Simulation summary

BAs (F-43m) with Ge on 6.25% of the As sites (2.3×10²¹ cm⁻³), periodic array of neutral dopants, at the undoped r2SCAN lattice, no spin-orbit coupling
functional: HSE06 on r2SCAN geometries
remark: this method missed its lab check
optical m* for p-type carriers: 0.377 mₑ
ħω_p: 2.89 eV

(10-10) LaCl₃, ligand transfer Cl* + Hacac → acac* + HCl, which hands acac to a top La atom (originally bonded to 8 Cl), surface area of 1.96 nm² per cell
functional: transition-state theory on rev-vdW-DF2//r2SCAN+rVV10
remark: r2SCAN+rVV10 missed its lab check on barriers; a lower path may exist; the products lie above the transition state
log10 of the rate of passing over the activation barrier in s⁻¹ per available site, gas reactant at 1 Torr, 250 °C: 4.4
log10 of the rate of passing over the activation barrier in s⁻¹ per available site, gas reactant at 1 Torr, 350 °C: 3.8
log10 of the first-order rate constant in s⁻¹ for reaction of the adsorbed reactant at 150 °C: 5.5
log10 of the first-order rate constant in s⁻¹ for reaction of the adsorbed reactant at 250 °C: 7.0
log10 of the first-order rate constant in s⁻¹ for reaction of the adsorbed reactant at 350 °C: 8.0

4H-CSi, Rh-for-Si substitution (Rh_Si), 4H polytype, charge 0, spin 1/2, on the hexagonal site of Si, about Cs symmetry, nucleus: Si with 4 C at 1.86 to 1.88 Å, 3.12 Å from the atom with the most spin
functional: DD-PBE0 on HSE06 geometries
remark: the isotropic part lacks core polarization
Si-29 contact hyperfine constant: -18.9 MHz
anisotropic ²⁹Si hyperfine constant b (A∥ = a + 2b): -1.45 MHz

an O vacancy near the interface of HfO2 on Ge(001), 1.1 Å into the amorphous HfO2 from interface 2, the lower (001) face of Ge against HfO2, at a site bonded to 1 Ge + 1 Hf
functional: HSE06
remark: one site in one model; one charge is only metastable; this method missed its lab check
Fermi energy relative to the Ge VBM at which charge states -1 and -2 are equally stable: 1.39 eV
E_c − E(-1/-2), Ge: -0.72 eV
trap energy E_T − E_V for the -1/-2 transition, with respect to the a-HfO₂ valence band: 3.17 eV
E_c − E(-1/-2), amorphous HfO₂: 2.39 eV

rutile SnO2 in P42/mnm, In on Sn's site next to In on Sn's site, charge 0, spin 1, about Cs symmetry, nucleus: Sn with 6 O at 2.01 to 2.16 Å, 5.13 Å from the atom with the most spin
functional: HSE06
remark: the isotropic part lacks core polarization
a_iso(¹¹⁹Sn): 61.3 MHz
anisotropic ¹¹⁹Sn hyperfine coupling constant b (A∥ = a + 2b): 2.94 MHz

hydroxylated α-Al2O3(0001), with 15.3 bridging OH per nm², surface O atom (bonded to H and 2 Al, and to Ga of the adsorbate; 0.1 Å above the adsorbate-free surface's top heavy atom) beside the adsorbed product of the step O-H* + O-GaMe2* → (O)2GaMe* + CH4 (earlier: GaMe3 binds at O-H and loses Me as CH4), coverage 0.73 per nm²
functional: PBEsol ΔSCF on r2SCAN+rVV10 geometries
remark: its lab check passed, but had no case like this; the product may have lower forms
BE(O 1s) relative to E_vac of the surface prior to adsorption (single-line experimental calibration): 536.93 eV
O 1s core-level shift with respect to the substrate line: 2.59 eV

amorphous In-Ga oxide (In:Ga = 2:1), Ga atom (bonded to 4 O at 1.84 to 1.91 Å), defect-free, quenched sample 8
functional: LAK on r2SCAN geometries
remark: such values missed their lab check; a learned potential made the glass
quadrupole interaction constant C_Q of the ⁷¹Ga nucleus: 11.6 MHz

ZnF₂(110) with a single extra ZnF₂ formula unit, reaction ZnBr* + F* + SiBr4(g) → ZnBr2* + SiFBr3(g) at the added Zn atom (originally bonded to 5 F), surface area of 1.65 nm² per cell
functional: HSE06-D3(BJ)//r2SCAN+rVV10
remark: not checked against measurements
reaction energy of the ligand's uptake: -1.01 eV

amorphous In-Ga-Zn oxide (In:Ga:Zn = 4:1:1), O vacancy with one H 4.2 Å away (charge 0; as H on metal; the missing O was bonded to 1 In and 2 Ga; the metals nearest to the vacant site are In at 1.9 Å, Zn at 2.0 Å, In at 2.4 Å, In at 2.5 Å and Ga at 3.4 Å)
functional: HSE06
remark: not checked against measurements; a learned potential made the glass; the structure isn't a minimum in HSE06
energy of charge state q minus the mean energy of states q−1 and q+1 (q is never stable when positive): 1.70 eV

the gas-phase dissociation Y(NEtMe)2(OH) → Y(NEtMe)(OH) + NEtMe
functional: ωB97M-V//ωB97X-D3(BJ)
remark: not checked against measurements
bond dissociation energy at 0 K: 3.53 eV

first transition state in the aqueous cleavage of the Ge-Ge bond of GeH3-GeH3 (a cluster model of germanium) by water (helped by NH3), 3 further explicit waters, etchant at 1 mol/L, direct path with no adduct; at this point: Ge-O forms, Ge-Ge breaks and H transfer
functional: ωB97M-V/SMD//B3LYP-D4
Wiberg bond order between the central Ge and the leaving Ge: 0.24
IAO-derived charge of the germanium center: 0.71 e
q_IAO(leaving Ge): -0.35 e
Wiberg bond index of the forming Ge–O bond: 0.60

ordered Hf₀.₅Zr₀.₅O₂ in Pc, Ga-for-Hf substitution next to an Y-for-Zr substitution (Ga_Hf–Y_Zr), polar orthorhombic phase, Hf and Zr in alternate (001) planes, charge 0, atom: Ga with 6 O at 1.87 to 2.30 Å, part of the defect
functional: PBEsol ΔSCF on r2SCAN geometries
remark: such values missed their lab check, which had only other elements
Ga 2p core-level binding energy shift relative to substitutional Ga on the Hf site in charge state -1: 0.30 eV

Al(iPr-amd)(CH₃)* on NiAl(100), Al termination, iPr-amd: N,N'-diisopropylacetamidinate
functional: rev-vdW-DF2
remark: this method missed its lab check
reaction energy to form it from solid aluminum and gaseous CH₄, NH₃ and H₂: 3.87 eV

RhCl(CO)2 adsorbed on Rh(211) precovered with 5.6 Al per nm², 1.07 nm² cell
functional: optB88-vdW//rev-vdW-DF2
remark: the same calculation in rev-vdW-DF2 missed its lab check on clean surfaces; a ligand is bound by another atom than usual; an adsorbed state may be short-lived; it may split as it lands
surface binding energy of the adsorbate, E_b (negative if bound): -4.22 eV
weakening of adsorption relative to the clean surface (positive if weaker): 0.06 eV

otherwise clean Si(001)-2×1, with one P atom in the nearest like top site that isn't bonded to the site, reaction SiH2Cl* → SiHCl* + H* (decomposition of an adsorbed fragment; the group's H moves to a surface Si atom that is three or more bonds from its site, and its Si atom bonds to a surface Si atom that is two bonds from its site) at the two atoms of one dimer (Si-SiH2Cl and Si-Cl), 2.36 nm² cell
functional: rev-vdW-DF2//r2SCAN+rVV10
remark: not checked against measurements; a bare dimer is flat rather than buckled in some state; the reference surface relaxed to a lower form
Δ_rE: -0.26 eV
reaction energy for forming the product at the most favorable site found: -0.74 eV

strontium-doped HfO₂ in the polar Pca2_1 phase, Sr on 6.25% of cation sites with compensating V_O on 3.12% of O sites, (111) epitaxial film, biaxial strain of 0%, alloy modelled by one Hf₃₀Sr₂O₆₂ SQS, spatially uniform switching where the spacer layers turn polar and the polar layers turn into spacers
functional: r2SCAN
remark: the same calculation in r2SCAN+rVV10 missed its lab check; real films switch at far lower fields
intrinsic coercive field for forward switching, from the steepest slope of the energy path: 8.3 MV/cm
intrinsic E_c from the steepest slope of the path (backward): 3.9 MV/cm

Ta replacing Si at the Σ = 5 (310)[001] symmetrical tilt grain boundary in C1 (fluorite) CoSi₂, solute coverage 1.12 atoms/nm²
functional: r2SCAN
remark: not checked against measurements; a lower structure may exist
energy of segregation from the same kind of site in bulk CoSi₂ to the most stable site (negative if bound): -1.31 eV

ZrCl4 adsorbed on TiN(111), with a full layer of F in the places of the next N, coverage 1.08 per nm², intact
functional: r2SCAN+rVV10
remark: an idealized termination; at best metastable, as a reacted form is lower in r2SCAN+rVV10
shortest nonbonded Zr···F distance between adsorbate Zr and surface F: 3.37 Å
maximum change in Zr–Cl bond length upon adsorption: -0.004 Å

m-O₂Zr, Fe-for-Zr substitution (Fe_Zr), μ_tot(q = -1) = 5 μB, μ_tot(q = -2) = 4 μB
functional: DD-r2SCAN + one-dimensional multiphonon theory with HSE06 coupling
remark: from an extrapolated curve; such values missed their lab check badly, and real capture can be far faster
direct multiphonon electron capture cross-section at 300 K, charge state -1: 5.3e-21 cm²

interstitial H in a non-crystalline In-Hf-Zn mixed oxide (In:Hf:Zn = 3:1:2 by moles of metal), site with 2 Zn neighbours, averaged over 3 sites
functional: HSE06
remark: a learned potential made the glass; not checked against measurements; in r2SCAN it would probably ionise first at some sites
easiest single-hop barrier for conversion of metal-bound hydrogen to hydroxyl, charge state -1: 1.59 eV

c-[CCH₂CH₂CCHCH₂CHCH]* + O* → c-[CCCH₂CH₂CCHCH₂CH]* + OH* on Ir(100)
functional: harmonic transition-state theory on RPBE//rev-vdW-DF2
log10 k_fwd (s⁻¹ per site, unit coverages) at 200 °C: 5.7
log10 k_fwd (s⁻¹ per site, unit coverages) at 300 °C: 7.0
log10 k_fwd (s⁻¹ per site, unit coverages) at 400 °C: 8.0
log₁₀(k_−1/s⁻¹), reverse step, per site with θ = 1 for each reacting adsorbate, T = 300 °C: 2.7

a-SiO₂ with 4.1 F atoms/nm², etch step (*O)SiF3 + HF(g) + NH3(g) → *OH + NH3(g) + SiF4(g) (HF breaking the last Si-O back bond, with NH3 as the proton's relay; once the site has reacted with 2 HF), Si site, reactant r(Si-F) = 1.56, 1.57, 1.57 Å and r(Si-O) = 1.60 Å, rupture of the 1.60 Å bond, A_cell = 1.45 nm²
functional: r2SCAN+rVV10
remark: one patch of a glass that a learned potential made; one site of one small amorphous model; the saddle covers only a later part of the step; the surface is metastable, as it has a lower form
Si-F distance at the transition state (a bond that the reaction forms): 1.58 Å
N-H distance at the transition state (a bond that the reaction forms): 1.01 Å
O-H distance at the transition state (a bond that the reaction forms): 1.12 Å
fluorine–hydrogen separation in the transition state for the bond that breaks: 2.46 Å
nitrogen–hydrogen separation in the transition state for the bond that breaks: 1.43 Å
silicon–oxygen separation in the transition state for the bond that breaks: 2.34 Å

a-SiO₂ on a-InGaZnO₄ (model 2), O atom (bonded to 3 Si at 1.77 to 1.78 Å; 2.0 Å from the defect's centre; 5.9 Å into the amorphous SiO2 from the interface) at an O vacancy (charge +2; 5.7 Å into the amorphous SiO2 from the interface) in a stack
functional: HSE06
remark: one small model of the interface; atoms move off their sites
O IAO charge (ground state): -0.85 e

H at an interstitial site near the interface between (001)-oriented bixbyite In₂O₃ and an amorphous Al₂O₃ overlayer, amorphous Al₂O₃ layer, 0.4 Å away from interface 2, bonded to 1 oxygen when the charge is +1 and to 1 indium when it is -1
functional: HISS
remark: one site in one model; shallow levels aren't counted
energetically favored defect charge across the full bandgap of bixbyite In₂O₃: 1 e